Computed values

Compound & Symmetry & Method & Electron density of states mass [m_e] & Effective density of conduction states at 300 K [per cm³] & Distance to the next conduction band [eV] & Hole mass [m_e] & Hole density of states mass [m_e] & Effective density of valence states at 300 K [per cm³] \\
\hline
K$_2$O$_6$PaTa & P4mm, tetragonal & DFT (r2SCAN) & 12 & 1e+21 & 0.09 & 2.7 & 5.5 & 3.2e+20 \\